Within r2SCAN with HSE06 band edges + a hydrogenic model with r2SCAN's band mass, sodium in an interstitial position in cubic ordered AlSb0.125As0.875 [F-43m, #216] (ordered alloy) (remark: a lower state may be missing) is found to have a transition level above valence band (+1/0) of 1.62 eV and a transition level below conduction band (+1/0) of 0.03 eV. Palladium in an interstitial position in cubic ordered InAs0.25P0.75 [P-43m, #215] (ordered alloy) was studied in G0W0 from r2SCAN + r2SCAN+rVV10 relaxation energies (remark: a lower state may be missing; less sure for a partly filled d or f shell; not converged with the cell's size; not checked against measurements), where its transition level above valence band (+1/0) equals 0.19 eV. Within r2SCAN with HSE06 band edges, boron-site platinum in cubic BAs (remark: spin-orbit coupling matters here, and is left out; less sure for a partly filled d or f shell) is found to have a transition level above valence band (+1/0) of 0.64 eV, a transition level below conduction band (+1/0) of 1.19 eV, a transition level above valence band (0/-1) of 1.29 eV and a transition level below conduction band (0/-1) of 0.54 eV. Hafnium-site antimony in ordered Hf0.5Zr0.5O2 [Pc, #7] (M_tot = 1 μ_B at q = -4, M_tot = 0 μ_B at q = -5) was studied in DFT-r2SCAN (remark: one charge is never the lowest (negative U); the same atoms are lower as another defect; an unsure charge correction; this method missed its lab check), where its transition level above valence band (-4/-5) equals 4.13 eV and its transition level below conduction band (-4/-5) equals 0.34 eV. Within DD-RSH-CAM, zirconium-site calcium in tetragonal ZrO2 [P42/nmc, #137] is found to have a transition level above valence band (0/-2) of 2.29 eV. Within DD-RSH-CAM, hafnium-site aluminum in tetragonal HfO2 (remark: this method missed its lab check) is found to have a transition level above valence band (+1/-1) of 2.27 eV and a transition level below conduction band (+1/-1) of 5.08 eV. Interstitial Pt in cubic Sc2O3 [Ia-3] was studied in DFT-HSE06 (remark: a lower state may be missing; spin-orbit coupling matters here, and is left out; less sure for a partly filled d or f shell; the host's gap may be too narrow; this method missed its lab check), where its transition level above valence band (+4/+2) equals 1.83 eV, its transition level below conduction band (+4/+2) equals 3.88 eV, its transition level above valence band (+2/0) equals 2.72 eV and its transition level below conduction band (+2/0) equals 2.99 eV. Within DD-RSH-CAM, tungsten in an interstitial position in tetragonal HfSiO4 [I41/amd, #141] (remark: a lower state may be missing; spin-orbit coupling matters here, and is left out; less sure for a partly filled d or f shell; a charge may not be stable; this method missed its lab check) is found to have a transition level above valence band (+5/+4) of 3.60 eV, a transition level below conduction band (+5/+4) of 5.29 eV, a transition level above valence band (+4/+3) of 3.64 eV and a transition level below conduction band (+4/+3) of 5.26 eV. Within DFT-HSE06, a pair made of gallium-site copper and arsenic-site nitrogen in cubic GaAs (most favourable atomic arrangement for each defect charge) is found to have a transition level above valence band (-1/-2) of 0.46 eV, a pressure coefficient of the transition level's height above the valence band (-1/-2) of 7 meV/GPa and a pressure coefficient of the transition level's depth below the conduction band (-1/-2) of 111 meV/GPa. Pd on Sn's site in Zn2SnO4 [P4122] was studied in DFT-HSE06 (remark: less sure for a partly filled d or f shell; the host's gap may be too narrow), where its transition level above valence band (0/-1) equals 2.94 eV and its transition level below conduction band (0/-1) equals 0.37 eV. one additional Ir atom in an amorphous SiO2 network carrying one OH group per six Si atoms (mean of per-cell minimum-energy sites) was studied in PBEsol on r2SCAN geometries (remark: not checked against measurements; the glass is a bond-switching model; inside a band), where its transition level above valence band (+3/+2) equals -0.26 eV. Interstitial H next to interstitial O in β-Ga2O3 [C2/m] (net spin 1 μB at charge 0 and 0 μB at charge -1, in a metastable form at charge 0) was studied in DD-r2SCAN (remark: one charge is never the lowest (negative U)), where its transition level above valence band (0/-1) equals 2.45 eV and its transition level below conduction band (0/-1) equals 3.09 eV. Germanium-site indium in triclinic ordered GeSe0.25S0.75 [P-1, #2] (chemically ordered alloy, 2i site, 3 S neighbors, mean bond length 2.44 Å) was studied in r2SCAN+rVV10 with HSE06 band edges (remark: this method missed its lab check), where its transition level above valence band (0/-1) equals 0.61 eV and its transition level below conduction band (0/-1) equals 1.01 eV. Aluminum-site iridium in cubic AlP was studied in G0W0 from r2SCAN + r2SCAN relaxation energies (remark: spin-orbit coupling matters here, and is left out; less sure for a partly filled d or f shell; a doubtful quasiparticle; not converged with the cell's size; not checked against measurements), where its transition level above valence band (+1/0) equals 1.36 eV. Within DFT-HSE06, a pair made of zinc-site silver and zinc-site gallium in zincite (ZnO) (most favourable atomic arrangement for each defect charge) (remark: not checked against measurements) is found to have a transition level above valence band (+1/0) of 0.79 eV, a pressure coefficient of the transition level's height above the valence band (+1/0) of 0 meV/GPa and a pressure coefficient of the transition level's depth below the conduction band (+1/0) of 16 meV/GPa. Within DD-r2SCAN, oxygen-site fluorine in zircon-type ZrSiO4 (M_tot = 0 μ_B at q = +1, M_tot = 1 μ_B at q = 0) (remark: one charge is never the lowest (negative U)) is found to have a transition level above valence band (+1/0) of 6.43 eV and a transition level below conduction band (+1/0) of 1.25 eV. I on Se's site in rhombohedral Bi2Se3 [R-3m] (on the 6c site with 3 Bi neighbours at a mean 2.85 Å) was studied in HSE06 + a hydrogenic model with r2SCAN's band mass (remark: spin-orbit coupling matters here, and is left out; this method missed its lab check), where its transition level above valence band (+1/0) equals 0.84 eV and its transition level below conduction band (+1/0) equals 0.00 eV. Within DFT-HSE06, Au on Ti's site in Pb2ZrTiO6 [R3m] (remark: spin-orbit coupling matters here, and is left out; less sure for a partly filled d or f shell; the host's gap is unsure) is found to have a transition level above valence band (+1/-1) of 1.30 eV, a transition level below conduction band (+1/-1) of 2.62 eV, a transition level above valence band (-1/-3) of 1.46 eV and a transition level below conduction band (-1/-3) of 2.46 eV. Interstitial W in alpha-MoO3 [Pnma] was studied in DFT-HSE06 (remark: a lower state may be missing; spin-orbit coupling matters here, and is left out; less sure for a partly filled d or f shell; a charge may not be stable; the host's gap is unsure; this method missed its lab check), where its transition level above valence band (+3/+2) equals 2.52 eV, its transition level below conduction band (+3/+2) equals 1.00 eV, its transition level above valence band (+2/+1) equals 2.71 eV and its transition level below conduction band (+2/+1) equals 0.81 eV. Within DD-RSH-CAM, arsenic in an interstitial position in tetragonal ordered Mg0.5Zn0.5Se [P-4m2, #115] (ordered alloy) (remark: a lower state may be missing; this method missed its lab check) is found to have a transition level above valence band (+1/0) of 2.08 eV, a transition level below conduction band (+1/0) of 1.67 eV, a transition level above valence band (0/-1) of 2.43 eV and a transition level below conduction band (0/-1) of 1.33 eV. Mo on Al's site in InAlP2 [P-4m2] was studied in G0W0 from r2SCAN + r2SCAN relaxation energies (remark: less sure for a partly filled d or f shell; not converged with the cell's size; not checked against measurements), where its transition level above valence band (0/-1) equals 1.88 eV. Titanium-site calcium in rutile TiO2 was studied in DFT-HSE06 (remark: the host's gap is unsure), where its transition level above valence band (0/-2) equals 0.76 eV and its transition level below conduction band (0/-2) equals 2.66 eV. P on Ga's site in zinc-blende GaP [F-43m] (net spin 0 μB at charge +2 and 1 μB at charge +1) was studied in DFT-HSE06, where its transition level above valence band (+2/+1) equals 1.10 eV and its transition level below conduction band (+2/+1) equals 1.16 eV. Within DD-PBE0 on r2SCAN geometries, an extra Ti atom in organosilicate glass (SiCOH) with CH2 as a quarter of its bridges (mean over cells' lowest sites) (remark: not checked against measurements; the glass is a bond-switching model) is found to have a transition level above valence band (+3/+2) of 1.05 eV, a transition level above valence band (+2/+1) of 4.10 eV and a transition level above valence band (+1/0) of 5.08 eV.